## double perovskite LiLa<sub>2</sub>RuO<sub>6</sub>, element: Ru
r2SCAN+rVV10, calibrated results
chemical isomer shift δ for ⁹⁹Ru: 0.10 mm/s